{"formula": "ordered HfSe₀.₂₅S₁.₇₅", "sg": "P3m1", "xc": "DFT (LDA)", "remark": "doubtful: it includes the strain energy of another functional's geometry", "energy of mixing from HfS2 and HfSe2 in the P-3m1 structure [meV/atom]": 1.447}